PBEsol predicts that KNa$_2$Sb (Fm$\bar{3}$m, cubic) (remark: without LO-TO splitting) has a top zone-centre optical mode of 149 1/cm.
PBEsol gives CoIn$_2$NiSb$_2$ (R3m, rhombohedral) (remark: without LO-TO splitting) a top zone-centre optical mode of 198 1/cm.